DFT results

Within BEEF-vdW, YTi2Co2 (Fmmm) is found to have an electronic density of states near the Fermi level (within about 0.4 eV) of 0.912 states/eV per atom.
Within r²SCAN+rVV10, Cu3RhAl4 (Im-3m) is found to have an electronic density of states near the Fermi level (within about 0.4 eV) of 0.217 states/eV per atom.
Within optB86b-vdW, Ba2Sr2InGa3Al4 (I4mm) (+4.5% [110]/[001] shear strain) is found to have an electronic density of states near the Fermi level (within about 0.4 eV) of 0.378 states/eV per atom.
Within GGA-PBEsol, Ca2Rh3Pt2B4 (Fmmm) (fixed Ca2Rh3Co2B4 cell) is found to have an electronic density of states near the Fermi level (within about 0.4 eV) of 0.252 states/eV per atom.
BaSrMg4Ag6 (P6/mmm) was studied in LAK, where its electronic density of states near the Fermi level (within about 0.4 eV) equals 0.435 states/eV per atom.
Within optB86b-vdW, Si2SnGe (Fmm2) is found to have an electronic density of states near the Fermi level (within about 0.4 eV) of 0.068 states/eV per atom.
Ni2PdPt3Sb6 (R-3) was studied in r²SCAN+rVV10, where its electronic density of states near the Fermi level (within about 0.4 eV) equals 0.489 states/eV per atom and its mixing enthalpy with respect to P-3m1 NiPtSb2 and P-3m1 PdPtSb2 equals 11.82 meV/atom.
Within GGA-PBEsol, Mg8Ir2MnCu (P422) (remark: not the ground state) is found to have an electronic density of states near the Fermi level (within about 0.4 eV) of 0.525 states/eV per atom, a spin polarisation near the Fermi level of -35.45 %, an isotropic shear modulus μ (Hill approximation) of 28.29 GPa, a VRH Young's modulus of 74.78 GPa, a maximum zone-centre phonon frequency ω_max of the modelled cell of 303.6 cm^-1 and a largest local spin magnetic moment μ_spin of 3.603 μ_B.
Within r²SCAN+D3(BJ), LaHgHfAs3 (P21/m) is found to have an electronic density of states near the Fermi level (within about 0.4 eV) of 0.234 states/eV per atom.
Nb3MoS5Se3 (P3m1) was studied in optB86b-vdW, where its electronic density of states near the Fermi level (within about 0.4 eV) equals 0.564 states/eV per atom.
Y6Zn3AlGa2 (Immm) (under uniaxial strain of +2.4% in the [001] direction) was studied in HISS, where its electronic density of states near the Fermi level (within about 0.4 eV) equals 0.459 states/eV per atom, its strain energy equals 5.015 meV/atom and its longitudinal stress in uniaxial tension (+) or compression (−) equals 2.833 GPa.
HfZr5N6 (P4/mmm) was studied in WC, where its electronic density of states near the Fermi level (within about 0.4 eV) equals 0.316 states/eV per atom.
CaLa2SnN (P4/mmm) was studied in HSE, where its electronic density of states near the Fermi level (within about 0.4 eV) equals 0.366 states/eV per atom.
Within DFT-LDA, BaSn2 (P63/mmc) is found to have an electronic density of states near the Fermi level (within about 0.4 eV) of 0.293 states/eV per atom.
InAlB2Sb2P2 (Pmm2) was studied in HSE, where its electronic density of states near the Fermi level (within about 0.4 eV) equals 0.247 states/eV per atom.
Within DFT-LDA, NbRu2Fe (I4/mmm) (remark: doubtful: the average over energy may be far from the value at the Fermi level itself, and can even change the other way) is found to have an electronic density of states near the Fermi level (within about 0.4 eV) of 0.972 states/eV per atom.